Calculated properties

[r2SCAN with HSE06's shift] glassy germanium-arsenic-tellurium-sulfur (42 at.% Ge, 22 at.% As, 9 at.% Te and 27 at.% S) (remark: a learned potential made the glass; this method failed a lab check: Tauc gap, between like materials): calculated E_Tauc = 0.857 eV
[r2SCAN+rVV10] glassy Hf16.7Ti7.8Zr5.4Sc4.1O66 (remark: a learned potential made the glass): mass density ρ_m = 6.987 g/cc, E-modulus = 139 GPa, average number of nearest neighbors per cation = 6.18, average nearest-neighbor bond length = 2.073 Å, formation energy = -3.62 eV atom⁻¹
[DFT-r2SCAN] glassy Si29.9Mg10.1Y2.1O27.2N30.7 (remark: a learned potential made the glass): static relative permittivity ε_r = 8.82
[r2SCAN with HSE06's shift] glassy Si37.4O38.2N24.4 (remark: a learned potential made the glass): calculated E_Tauc = 5.45 eV, n(633 nm) = 1.711
[r2SCAN with HSE06's shift] glassy Al21.9Nb9.9Hf3.5O64.7 (remark: a learned potential made the glass): calculated E_Tauc = 4.48 eV, n(633 nm) = 1.915
[DFT-r2SCAN] glassy Al7.3Si3.5Te23.8O65.5 (remark: a learned potential made the glass): static relative permittivity ε_r = 14.7
[r2SCAN with HSE06's shift] glassy Al20.9Ta11.3La3.2O64.5 (remark: a learned potential made the glass): calculated E_Tauc = 5.08 eV, n(633 nm) = 1.898
[r2SCAN+rVV10] glassy La20.2Hf16.5O63.3 (remark: a learned potential made the glass): mass density ρ_m = 7.566 g/cc, E-modulus = 100 GPa, average number of nearest neighbors per cation = 6.56, average nearest-neighbor bond length = 2.329 Å, formation energy = -3.75 eV atom⁻¹
[r2SCAN+rVV10] glassy La18.8Sc12Al9.2O60 (remark: a learned potential made the glass): mass density ρ_m = 5.088 g/cc, E-modulus = 100 GPa, average number of nearest neighbors per cation = 5.90, average nearest-neighbor bond length = 2.255 Å, formation energy = -3.63 eV atom⁻¹
[DFT-r2SCAN] glassy Sn17In14.4Zn6.4O62.1 (remark: a learned potential made the glass): static relative permittivity ε_r = 15.4
[DFT-r2SCAN] glassy SiN:H (67 at.% Si, 19 at.% N and 14 at.% H, 2.244 g/cm3) (remark: a learned potential made the glass): static relative permittivity ε_r = 13.5
[r2SCAN with HSE06's shift] glassy germanium-silicon-selenium (43 at.% Ge, 17 at.% Si and 40 at.% Se) (remark: a learned potential made the glass): n(1550 nm) = 3.626